We ran r²SCAN+rVV10 with HSE06 band edges on interstitial H in K3Ag3As2 (R-3m) and found that its transition level (+/-) above E_v is 1.20 eV and its transition level (+/-) below E_c is 0.44 eV. When Cu vacancy in La3CuSnSe7 (P63) (in the growth that favours it most) is calculated with r²SCAN+rVV10 with HSE06 band edges (remark: further charges may be stable), the formation energy E_f of the defect with charge +1 for a Fermi level at the top of the valence band is 1.23 eV, the formation energy E_f of the defect with charge 0 for a Fermi level at the top of the valence band is 1.23 eV and the formation energy E_f of the defect with charge -1 for a Fermi level at the top of the valence band is 1.39 eV.